Computed values

When tetragonal Cs4OBrI (I4mm) is calculated with SCAN+rVV10, the electron effective mass m* is 0.39 m_e.
When monoclinic AlIn3PAsSb2 (Cm) is calculated with r2SCAN, the electron effective mass m* is 0.05 m_e.
When Ga2S5 (I4/m) is calculated with r2SCAN (remark: doubtful), the electron effective mass m* is 0.35 m_e.
We ran r2SCAN on tetragonal La2OS2 (P4/nmm) and found that its electron effective mass m* is 0.46 m_e.